First-principles data

| crystal | space group | theory | volume [Å³ per atom] |
|---|---|---|---|
| Ti$_3$TaCoAl$_5$ | P4mm | GGA-PBEsol | 15.0 |
| Pb$_4$TeSO$_{10}$ | Cm | r²SCAN | 16.8 |
| Hf$_3$ZrMo$_2$Si$_4$ | Amm2 | HISS | 16.5 |
| Nb$_3$Hf$_3$GeSi$_2$ | P-62m | r²SCAN | 17.8 |